DFT results

formula & system & method & remark & ν̃_harm [1/cm] \\
\hline
α-cristobalite SiO$_2$(101) with a single-silanol density of 4.9 nm⁻² & band of the O-H stretch of hydrogen-bonded OH bonded to Si (one mode per cell) at the reacting site before the step O-MoCl4* + H2O → O-MoCl3(OH)* + HCl (earlier: MoCl5 binds at O-H and loses Cl as HCl), lateral cell size 1.6 nm² & GGA-PBEsol & such values missed their lab check in r2SCAN+rVV10 & 3428 \\